When a Zn atom (bonded to 5 O; 3.30 Å from the defect) at an O vacancy (charge +2; the missing O was bonded to 2 In and 1 Zn; nearest metals In at 2.3 Å, In at 2.5 Å, Zn at 2.8 Å, Ga at 2.9 Å and Ga at 3.0 Å) in amorphous In-Ga-Zn oxide (In:Ga:Zn = 2:1:3) is calculated with r2SCAN meta-GGA (remark: such values missed their lab check; a learned potential made the glass), the QCC C_Q for Zn-67 is 35.2 MHz and the quadrupolar asymmetry parameter η<sub>Q</sub> is 0.24.

When a Zn atom (with a share of the trapped electrons; neighbours O at 1.88 and 2.01 Å; nearest metal Ga at 2.34 Å; 1.53 Å from the defect) at an O vacancy (charge 0; the missing O was bonded to 2 Ga and 1 Zn; nearest metals Zn at 1.5 Å, Ga at 1.9 Å, Ga at 2.4 Å, Ga at 2.9 Å and Zn at 3.2 Å) in amorphous Ga-Zn-O with Ga:Zn = 1:2 is calculated with HSE06 on r2SCAN geometries (remark: such values missed their lab check; a learned potential made the glass; includes a lasting rearrangement of the glass), the QCC C_Q for Zn-67 is 48.8 MHz and the quadrupolar asymmetry parameter η<sub>Q</sub> is 0.36.

When a Zn atom (bonded to 4 O; 3.08 Å from the defect) at interstitial H (charge -1; as H on metal; nearest metals In at 1.8 Å, In at 2.0 Å, Zn at 2.9 Å, Zn at 3.1 Å and In at 3.4 Å) in amorphous In-Zn-O with In:Zn = 2:1 is calculated with LAK on r2SCAN geometries (remark: such values missed their lab check; a learned potential made the glass; usually not the lowest form at this charge), the QCC C_Q for Zn-67 is 18.2 MHz.

We ran HSE06 on r2SCAN geometries on a Zn atom (bonded to 4 O; 3.87 Å from the defect) at interstitial H (charge -1; as a hydroxyl; nearest metals Zn at 2.3 Å, Zn at 2.4 Å, Ga at 2.6 Å, Zn at 2.9 Å and Ga at 2.9 Å) in amorphous Ga-Zn-O with Ga:Zn = 1:1 (remark: such values missed their lab check; a learned potential made the glass; metals trap two of the electrons; includes a lasting rearrangement of the glass) and found that its QCC C_Q for Zn-67 is 13.2 MHz.

We ran r2SCAN with semicore states on a Zn atom (bonded to 4 O at 1.91 to 2.15 Å) in amorphous In-Ga-Zn oxide (In:Ga:Zn = 5:1:3) (defect-free, quenched sample 5) (remark: such values missed their lab check; a learned potential made the glass) and found that its QCC C_Q for Zn-67 is -33.8 MHz.

We ran r2SCAN meta-GGA on a Zn atom (neighbours O at 1.83, 1.85 and 1.88 Å; nearest metal Zn at 2.79 Å; 2.27 Å from the defect) at an O vacancy (charge +2; the missing O was bonded to 2 In and 2 Zn; nearest metals Zn at 2.3 Å, Zn at 2.4 Å, In at 2.5 Å, In at 2.6 Å and Zn at 2.9 Å) in amorphous In-Zn-O with In:Zn = 1:3 (remark: such values missed their lab check; a learned potential made the glass) and found that its QCC C_Q for Zn-67 is 63.2 MHz and its quadrupolar asymmetry parameter η<sub>Q</sub> is 0.17.

When a Zn atom (bonded to 3 O at 1.89 to 1.91 Å) in amorphous In-Zn-O with In:Zn = 1:2 (pristine, quenched model 4) is calculated with LAK on r2SCAN geometries (remark: such values missed their lab check; a learned potential made the glass), the QCC C_Q for Zn-67 is 53.2 MHz.

When a Zn atom (bonded to 4 O at 1.88 to 2.03 Å) in amorphous In-Zn oxide (In:Zn = 1:5) (defect-free, quenched sample 4) is calculated with r2SCAN with semicore states (remark: such values missed their lab check; a learned potential made the glass), the QCC C_Q for Zn-67 is 17.2 MHz.

We ran LAK on r2SCAN geometries on a Zn atom (bonded to 4 O; 3.01 Å from the defect) at an O vacancy with one H 2.9 Å away (charge -1; as H on metal; the missing O was bonded to 1 In and 2 Ga; the metals nearest to the vacant site are Ga at 1.4 Å, Ga at 1.6 Å, In at 2.2 Å, Ga at 2.8 Å and Ga at 3.5 Å) in a-InGaZnO (In:Ga:Zn = 2:3:1) (remark: such values missed their lab check; a learned potential made the glass; metals trap two of the electrons, and in HSE06 such forms are almost never as stable as charge +1) and found that its QCC C_Q for Zn-67 is -26.8 MHz.

We ran HSE06 on r2SCAN geometries on a Zn atom (bonded to 4 O; 2.71 Å from the defect) at an O vacancy with one H 4.2 Å away (charge -1; as H on metal; the missing O was bonded to 4 Zn; the metals nearest to the vacant site are Zn at 1.5 Å, Zn at 1.7 Å, In at 2.1 Å, Zn at 2.7 Å and Zn at 3.3 Å) in a-InGaZnO (In:Ga:Zn = 1:1:4) (remark: such values missed their lab check; a learned potential made the glass; it may ionize in a larger cell; metals trap two of the electrons, and in HSE06 such forms are almost never as stable as charge +1) and found that its QCC C_Q for Zn-67 is 28.3 MHz.

We ran r2SCAN meta-GGA on a Zn atom (bonded to 4 O; 3.63 Å from the defect) at an O vacancy holding one H (charge +1; as H on metal; the missing O was bonded to 1 Ga and 2 Zn; nearest metals Zn at 1.7 Å, Zn at 1.8 Å, Ga at 2.9 Å, Zn at 3.0 Å and Zn at 3.5 Å) in amorphous Ga-Zn-O with Ga:Zn = 1:5 (remark: such values missed their lab check; a learned potential made the glass) and found that its QCC C_Q for Zn-67 is -25.0 MHz and its quadrupolar asymmetry parameter η<sub>Q</sub> is 0.13.

When a Zn atom (bonded to 4 O at 1.97 to 2.04 Å) in amorphous Ga-Zn-O with Ga:Zn = 5:1 (pristine, quenched model 6) is calculated with r2SCAN with semicore states (remark: such values missed their lab check; a learned potential made the glass), the QCC C_Q for Zn-67 is 16.6 MHz.

When a Zn atom (bonded to 4 O; 2.48 Å from the defect) at interstitial H (charge -1; as H on metal; nearest metals Zn at 1.8 Å, Zn at 1.8 Å, Zn at 2.5 Å, Zn at 2.7 Å and In at 3.0 Å) in a-InGaZnO (In:Ga:Zn = 1:1:2) is calculated with LAK on r2SCAN geometries (remark: such values missed their lab check; a learned potential made the glass; usually not the lowest form at this charge), the QCC C_Q for Zn-67 is -22.1 MHz.

We ran r2SCAN meta-GGA on a Zn atom (bonded to 4 O; 3.76 Å from the defect) at an O vacancy holding one H (charge +1; as H on metal; the missing O was bonded to 2 Ga and 1 Zn; nearest metals Ga at 1.9 Å, Zn at 2.0 Å, Ga at 2.5 Å, Ga at 2.5 Å and Zn at 3.5 Å) in amorphous Ga-Zn oxide (Ga:Zn = 2:1) (remark: such values missed their lab check; a learned potential made the glass; includes a lasting rearrangement of the glass) and found that its QCC C_Q for Zn-67 is 22.7 MHz and its quadrupolar asymmetry parameter η<sub>Q</sub> is 0.27.

We ran r2SCAN meta-GGA on a Zn atom (bonded to 4 O; to 5 O without the defect; 3.69 Å from the defect) at an O vacancy holding one H (charge +1; as H on metal; the missing O was bonded to 4 Zn; nearest metals Zn at 1.9 Å, Zn at 1.9 Å, Zn at 1.9 Å, Zn at 2.2 Å and Ga at 3.4 Å) in a-InGaZnO (In:Ga:Zn = 5:1:6) (remark: such values missed their lab check; a learned potential made the glass) and found that its QCC C_Q for Zn-67 is -15.0 MHz and its quadrupolar asymmetry parameter η<sub>Q</sub> is 0.74.

We ran r2SCAN meta-GGA on a Zn atom (bonded to 4 O; 3.38 Å from the defect) at interstitial H (charge -1; as a hydroxyl; nearest metals Ga at 2.4 Å, Ga at 2.7 Å, Ga at 2.7 Å, In at 2.7 Å and In at 2.8 Å) in amorphous In-Ga-Zn oxide (In:Ga:Zn = 1:3:2) (remark: such values missed their lab check; a learned potential made the glass; metals trap two of the electrons, and in HSE06 such forms are almost never as stable as charge +1; the sign means little, as η is near 1) and found that its QCC C_Q for Zn-67 is 17.1 MHz and its quadrupolar asymmetry parameter η<sub>Q</sub> is 0.99.